RPBE predicts that a 3-atom Au cluster on bare RuO2(110) (lowest form found, unreacted with the surface) (remark: the same calculation in r2SCAN+rVV10 missed its lab check; the slab's magnetism may be an artefact) has a binding energy per atom relative to isolated adatoms (positive = bound) of 0.77 eV, a reaction energy for cluster(N) → cluster(N−1) + isolated adatom, all adsorbed of 1.13 eV, an energy per metal atom referenced to the bulk phase of the metal of 0.54 eV and an E_b/n relative to isolated gas-phase atoms (positive = bound) of 1.92 eV.
r2SCAN+rVV10 gives Pd_6 on a bare (110)-oriented rutile TiO₂ substrate (lowest-energy isomer identified, without surface reaction) (remark: this method missed its lab check; depends on the slab's thickness) a binding energy per atom relative to isolated adatoms (positive = bound) of 0.99 eV, a reaction energy for cluster(N) → cluster(N−1) + isolated adatom, all adsorbed of 0.75 eV, an E_b/n relative to isolated gas-phase atoms (positive = bound) of 2.99 eV, an energy required to break up into separate 4- and 2-atom clusters on the surface of 1.79 eV and an energy required to break up into separate 3- and 3-atom clusters on the surface of 1.94 eV.
RPBE gives Ni_2 adsorbed on the (2×1) O/W(110) surface with 0.50 ML O in triply coordinated sites (lowest-energy isomer identified, without surface reaction) (remark: the same calculation in r2SCAN+rVV10 missed its lab check) a binding energy per atom relative to isolated adatoms (positive = bound) of 0.08 eV, a reaction energy for cluster(N) → cluster(N−1) + isolated adatom, all adsorbed of 0.16 eV, an energy per metal atom referenced to the bulk phase of the metal of 0.63 eV and an E_b/n relative to isolated gas-phase atoms (positive = bound) of 3.50 eV.
DFT (PBEsol) gives the Zn_3 cluster on H-terminated 4H-SiC(0001) (one H per top-layer Si atom) (lowest-energy isomer identified, without surface reaction) (remark: the same calculation in r2SCAN+rVV10 missed its lab check) a binding energy per atom relative to isolated adatoms (positive = bound) of 0.24 eV, a reaction energy for cluster(N) → cluster(N−1) + isolated adatom, all adsorbed of 0.55 eV, an energy per metal atom referenced to the bulk phase of the metal of 1.30 eV and an E_b/n relative to isolated gas-phase atoms (positive = bound) of 0.28 eV.
DFT (PBEsol) predicts that a 6-atom Fe cluster on CH₃-terminated Si(111), with one CH₃ per top-layer Si atom (lowest-energy isomer identified, without surface reaction) (remark: the same calculation in r2SCAN+rVV10 missed its lab check; may include a change of the surface itself; an atom lies within the surface; the lowest form lies wholly beneath the top layer; rests on an intact structure that is metastable against reacting with the surface; its magnetic state differs between methods) has a binding energy per atom relative to isolated adatoms (positive = bound) of 0.79 eV, a reaction energy for cluster(N) → cluster(N−1) + isolated adatom, all adsorbed of 1.48 eV, an energy per metal atom referenced to the bulk phase of the metal of 0.52 eV, an E_b/n relative to isolated gas-phase atoms (positive = bound) of 5.13 eV, an energy required to break up into separate 4- and 2-atom clusters on the surface of 2.46 eV and an energy required to break up into separate 3- and 3-atom clusters on the surface of 2.87 eV.
rev-vdW-DF2 predicts that Fe2 cluster on freestanding monolayer MoS₂ with one in 16 top S atoms missing (lowest-energy isomer identified, without surface reaction) (remark: the same calculation in r2SCAN+rVV10 missed its lab check; each separated part has a vacancy of its own; its magnetic state differs between methods) has a binding energy per atom relative to isolated adatoms (positive = bound) of -0.30 eV and a reaction energy for cluster(N) → cluster(N−1) + isolated adatom, all adsorbed of -0.61 eV.
HSE06+D3(BJ)//r2SCAN+rVV10 gives a 6-atom Bi cluster on β-Si3N4(10-10) with 4.5 NH2 and 4.5 NH per nm² (lowest form found, unreacted with the surface) (remark: the same calculation in r2SCAN+rVV10 missed its lab check) a binding energy per atom relative to isolated adatoms (positive = bound) of 1.81 eV, an E_b/n relative to isolated gas-phase atoms (positive = bound) of 2.31 eV and an energy required to break up into separate 4- and 2-atom clusters on the surface of 0.88 eV.
RPBE gives a 5-atom Nb cluster on bare β-Mo₂N(001) (lowest-energy isomer identified, without surface reaction) (remark: the same calculation in r2SCAN+rVV10 missed its lab check) a binding energy per atom relative to isolated adatoms (positive = bound) of 0.85 eV, a reaction energy for cluster(N) → cluster(N−1) + isolated adatom, all adsorbed of 0.88 eV, an energy per metal atom referenced to the bulk phase of the metal of 0.94 eV and an E_b/n relative to isolated gas-phase atoms (positive = bound) of 5.45 eV.